Calculated properties

Task: estimate the r2SCAN+U result for Cu4FeO6Ti [P-1].
Answer: largest local moment 3.95 μB, saturation magnetisation μ_0M_s 0.00 T and E(lowest non-FM order) − E(FM) -24 meV per magnetic atom

Task: estimate the DFT (r2SCAN) result for CoSi2Y4 [Pm].
Answer: largest local moment 1.33 μB, saturation magnetisation μ_0M_s 0.00 T, Fermi-level spin polarization magnitude 0.00 % and E(lowest non-FM order) − E(FM) -69 meV per magnetic atom

Q: What does DFT (r2SCAN) give for CoMn2Si3 [P21] (remark: the magnetic order is undecided)?
A: The largest local moment is 2.22 μB, the saturation magnetisation μ_0M_s is 0.00 T, the Fermi-level spin polarization magnitude is 0.00 % and the E(lowest non-FM order) − E(FM) is -1 meV per magnetic atom.

Task: estimate the DFT (r2SCAN) result for Co3SiTa2 [P63/mmc] (remark: the magnetic order is undecided).
Answer: largest local moment 0.08 μB, saturation magnetisation μ_0M_s 0.06 T, Fermi-level spin polarization magnitude 12 % and E(lowest non-FM order) − E(FM) 0.0 meV per magnetic atom

Q: What does DFT (PBEsol) give for N6Nb4V [P-6c2]?
A: The largest local moment is 0.71 μB, the saturation magnetisation μ_0M_s is 0.09 T, the Fermi-level spin polarization magnitude is 71 % and the E(lowest non-FM order) − E(FM) is 10 meV per magnetic atom.

Q: What does DFT (r2SCAN) give for Ru2SiSr [I4/mmm]?
A: The largest local moment is 0.50 μB, the saturation magnetisation μ_0M_s is 0.16 T, the Fermi-level spin polarization magnitude is 19 % and the E(lowest non-FM order) − E(FM) is 16 meV per magnetic atom.

Q: What does DFT (r2SCAN) give for Sr5C2Te [Cm]?
A: The largest local moment is 0.20 μB, the saturation magnetisation μ_0M_s is 0.00 T, the Fermi-level spin polarization magnitude is 0.00 % and the E(lowest non-FM order) − E(FM) is -37 meV per magnetic atom.

Q: What does DFT (r2SCAN) give for CoFeSiTi2 [R3m]?
A: The largest local moment is 1.19 μB, the saturation magnetisation μ_0M_s is 0.00 T, the Fermi-level spin polarization magnitude is 0.00 % and the E(lowest non-FM order) − E(FM) is -5 meV per magnetic atom.

Q: What does DFT (r2SCAN) give for AlGeMnTh [Cmcm]?
A: The largest local moment is 3.67 μB, the saturation magnetisation μ_0M_s is 0.00 T, the Fermi-level spin polarization magnitude is 0.00 % and the E(lowest non-FM order) − E(FM) is -21 meV per magnetic atom.

Task: estimate the r2SCAN+rVV10 result for CGaGeO6 [P-1].
Answer: largest local moment 0.58 μB, saturation magnetisation μ_0M_s 0.00 T and E(lowest non-FM order) − E(FM) -14 meV per magnetic atom

Task: estimate the DFT (r2SCAN) result for Al8Fe6Ru [P4/mmm].
Answer: largest local moment 2.27 μB, saturation magnetisation μ_0M_s 0.23 T, Fermi-level spin polarization magnitude 17 % and E(lowest non-FM order) − E(FM) -57.4 meV per magnetic atom

Q: What does DFT (r2SCAN) give for CuNi2Pd2 [I4/mmm]?
A: The largest local moment is 0.89 μB, the saturation magnetisation μ_0M_s is 0.36 T, the Fermi-level spin polarization magnitude is 46 % and the E(lowest non-FM order) − E(FM) is 4.9 meV per magnetic atom.